Computed values

- thulium manganese tin sulfide Tm6MnSn2S14 (#143), temperature: 300: Boltzmann equation in the hybrid HSE06 mean width of the phonons, as a share of their frequency, at 300 K by the Boltzmann equation in HSE06 2.66 %, share of the lattice thermal conductivity that is tunnelling between modes at 300 K by the Boltzmann equation in HSE06 22.55 %
- gadolinium copper oxide Gd3CuO6 (#2), temperature: 300: Boltzmann equation in the hybrid HSE06 mean width of the phonons, as a share of their frequency, at 300 K by the Boltzmann equation in HSE06 2.73 %, share of the lattice thermal conductivity that is tunnelling between modes at 300 K by the Boltzmann equation in HSE06 14.01 %